When Cd2Zn2TeS3 (Cm) is calculated with SevenNet-0 (machine-learned potential), the volume is 25.2 Å³/atom.

When AuAg2In (Pmmm) is calculated with DFT (PBEsol), the formation energy is -0.12 eV/atom.

When MgAu2SiSe4 (Pmn21) is calculated with DFT (PBEsol), the bulk modulus is 34 GPa.

We ran hybrid DFT (HSE06) on Y₂O₃ (Pbcn) (under an applied pressure of 20 GPa) and found that its calculated smallest direct gap is 6.133 eV. Experimentally, Y2O3 (Ia-3) at ambient pressure has a band gap of 5.5 eV.

We ran DFT (r2SCAN) on Cs₂TlInTe₂ (Pm) (superlattice with 2/2 periodicity) and found that its formation energy is -0.78 eV/atom.

We ran HSE12 on Mg₂Zr₂Al (I4/mmm) and found that its lowest optical phonon at the zone centre (negative if imaginary) is 106.0 cm⁻¹.

We ran r2SCAN+rVV10 on Hf₂VSe₄Te₂ (P3m1) (remark: without LO-TO splitting) and found that its highest zone-center phonon is 249 cm-1.

We ran DFT (LDA) on Ca₂Pd₃Ge (R3̄m) and found that its formation energy is -0.84 eV/atom.

We ran PET-OMat-S (machine-learned potential) on Cu4Si2Te5S (Cm) and found that its shear modulus (Hill average) is 23.86 GPa, its Young's modulus (Hill average) is 62.53 GPa, its highest zone-centre vibration of the computed cell is 347.5 cm⁻¹, its energy of mixing from Cu2SiS3 and Cu2SiTe3 in the Imm2 structure is 37.05 meV/atom, its Poisson's ratio (Hill average) is 0.310 and its longitudinal speed of sound in a polycrystal is 3.991 km/s.

When Bi2GeTe4 (C2/m) is calculated with MACE-MPA-0 (machine-learned potential), the shear modulus (Hill average) is 14.89 GPa, the Young's modulus (Hill average) is 38.82 GPa, the Poisson's ratio (Hill average) is 0.304, the longitudinal speed of sound in a polycrystal is 2.741 km/s, the transverse speed of sound in a polycrystal is 1.455 km/s and the elastic Debye temperature is 149.8 K.

We ran PET-OMAD-S (machine-learned potential) on Sc₃Bi₂S (Immm) and found that its shear modulus (Hill average) is 23.17 GPa, its Young's modulus (Hill average) is 62.72 GPa, its Poisson's ratio (Hill average) is 0.354, its longitudinal speed of sound in a polycrystal is 3.817 km/s, its transverse speed of sound in a polycrystal is 1.815 km/s and its elastic Debye temperature is 213.7 K.

We ran DFT (PBEsol) on wurtzite MgSe (P63mc) and found that its calculated smallest direct gap is 2.518 eV. When MgSe (zinc blende, F-43m) is measured, the band gap is 4.05 eV (300 K).

When Sn₃Pb₅O₁₂ (P1) (+1% biaxial strain in (001), no Poisson relaxation) is calculated with DFT (PBEsol) (remark: without LO-TO splitting), the highest zone-center phonon is 590 cm-1.

When ZnHgS₂ (Pmn2₁) is calculated with DFT (PBEsol), the lowest optical phonon at the zone centre (negative if imaginary) is 14.78 cm⁻¹.

When WNb₂Mo₅ (I4/mmm) is calculated with PET-OMAD-S (machine-learned potential), the shear modulus (Hill average) is 85.59 GPa, the Young's modulus (Hill average) is 229.3 GPa, the elastic constant C11 is 397.7 GPa, the elastic constant C12 is 159.4 GPa, the elastic constant C13 is 158.0 GPa and the elastic constant C33 is 397.0 GPa.

We ran hybrid DFT (HSE06) on Al2SbBi (I-42d) and found that its calculated smallest direct gap is 1.149 eV.